CoCp(CO)2 adsorbed on fluorinated rutile SnO2(110), with 4.7 terminal F and 4.7 bridging F per nm², coverage 0.78 per nm², intact by r2SCAN+rVV10 (remark: the gap nearly closes, so it's sensitive to the cell and method) → nonlocal dispersion component of E_ads -0.42 eV
GaEt3 adsorbed on fluorinated anatase TiO2(101), with 5.2 terminal F and 5.2 bridging F per nm², coverage 0.86 per nm², intact by r2SCAN+rVV10 (remark: partly dissociated, with a bond stretched by over 18%; the gap nearly closes, so it's sensitive to the cell and method) → nonlocal dispersion component of E_ads -0.51 eV